Calculated properties

formula	system	method	remark	reaction energy (from the separated reactants to the adsorbed products) [eV]
bare Ru(0001)	reaction RuO4 → RuO3* + O* at a full inhibitor layer of 2,2,6,6-tetramethyl-3,5-heptanedione (enol) (bound by Hthd → C11H19O2* + ½ H2; 1.9 per nm²), 1.57 nm² cell	r2SCAN+rVV10	not checked against measurements; other bonds change too; the inhibitors move aside, over an unknown barrier	-5.92